Calculated properties

wurtzite GaSb (P63mc) by AM05 -> bulk modulus 50 GPa; vs experiment: GaSb (F-43m): bulk modulus 56.14 GPa (298 K, isothermal)
monoclinic YScAlN$_{3}$ (C2/m, monoclinic) by PET-MAD-S 1.6 (machine-learned potential) -> bulk modulus 187 GPa
tetragonal tin(IV) sulfide (SnS$_{2}$) (I$\bar{4}$2d, tetragonal) by PBE+D3(BJ) -> bulk modulus 20 GPa; vs experiment: SnS2 (berndtite, P-3m1): bulk modulus 29 GPa (single crystal, linear P-V fit to 5 GPa, static compression)
orthorhombic ScZrTaV (Pmm2, orthorhombic) by PBEsol -> bulk modulus 117 GPa
cubic In$_{4}$As$_{3}$P (P$\bar{4}$3m, cubic) by GFN1-xTB (tight binding) -> bulk modulus 56 GPa
cubic InGaSb$_{2}$ (F$\bar{4}$3m, cubic) by PET-MAD-S 1.6 (machine-learned potential) -> bulk modulus 44 GPa
WVGeSi3 (P4mm) by SevenNet-l3i5 (machine-learned potential) -> bulk modulus 209 GPa
trigonal Zn$_{6}$Te$_{5}$Se (P31m, trigonal) by MACE-MPA-0 (machine-learned potential) -> bulk modulus 47 GPa